Formula, Space group, Method, Result, measured
Al1 Cs1 O2, Fd3̄m, r2SCAN meta-GGA, area-weighted mean surface energy from the Wulff construction 1.02 J/m2; percentage of total facet area from the dominant form in the equilibrium morphology 55 %; Wulff shape flatness 1; Wulff shape elongation 1; equilibrium morphology sphericity 0.94; 5 nm particle formation energy -2.636 eV per atom, -
(101) Co1 Si1 Zr1 surface, Pnma, RPBE, DFT-RPBE adsorption energy Ead of molecularly adsorbed N₂ -0.69 eV, -
Be3 Li4 Sb4 Zn1, I4̄2m, HSE06 hybrid DFT, calculated direct band gap 1.50 eV; calculated E_gap with SO coupling 1.13 eV, -
As4 Ga3 Tl1, I4̄2m, r2SCAN meta-GGA, calculated energy band gap 0.15 eV, -
(110) Ni3 Zn1 surface, Pm3̄m, r2SCAN meta-GGA, work function 4.39 eV, -
Cu3 P1 S3 Se1, Pmn2₁, r2SCAN+rVV10, modulus of elasticity in shear 37 GPa; Young's modulus E 97 GPa, -
As7 Ni7 Rh1 S1 Se8, P1, OFR2, mass density 7.19 g/cm³; electronic DOS g(EF) 0.56 per eV per atom, -
Ba1 Ga1 Lu1 O4, Pnma, r2SCAN+rVV10, mean atomic volume 16.6 Å³ per atom, -
CuAl2-type Fe₂B, -, r2SCAN meta-GGA, incompressibility 240 GPa, bulk modulus = 164 GPa
Ge1 H8 O16 Si3 Sr4, P1, HSE06 hybrid DFT, calculated energy band gap 6.51 eV, -
As6 Ca4 Ir7, Im3̄m, r2SCAN meta-GGA, formation enthalpy -0.75 eV per atom, -
C1 Cs1 Li1 N2, P4/nmm, r2SCAN+rVV10, formation enthalpy -0.66 eV per atom, -
Mo1 O3 Y1, Pnma, r2SCAN+U, magnetic moment 0.00 μB per atom, -
Ga2 Mg1 Ni1, Cmcm, r2SCAN meta-GGA, mean atomic volume 15.2 Å³ per atom, -
O31 Ti16, Imm2, r2SCAN meta-GGA, mass density 3.84 g/cm³; E_compound − E_competing phases 30 meV atom⁻¹; cohesive energy of the solid 6.75 eV per atom; electronic DOS g(EF) 0.11 per eV per atom, -
Ag1 Ni1 O4 V1, P4₁22, HSE06 hybrid DFT, calculated energy band gap 2.74 eV, -